Within r2SCAN+rVV10, AlCdAsSe (R3m) is found to have a bulk modulus of 65 GPa. Within r2SCAN meta-GGA, IrMnS4 (P2_1/c) is found to have a bulk modulus of 176 GPa. Within r2SCAN+U, Fe2GeO5 (P-1) is found to have a bulk modulus of 143 GPa. Sn2Pb2Nd5 (Cmce) was studied in r2SCAN meta-GGA, where its bulk modulus equals 56 GPa. AgRbPS3 (C2/m) was studied in r2SCAN meta-GGA, where its bulk modulus equals 17 GPa. Au3Rb2Sb4 (Fmmm) was studied in r2SCAN meta-GGA, where its bulk modulus equals 12 GPa. Within r2SCAN meta-GGA, AuAs2 (C2/c) is found to have a bulk modulus of 70 GPa. Within r2SCAN meta-GGA, MnTb7Br12 (R-3) is found to have a bulk modulus of 20 GPa.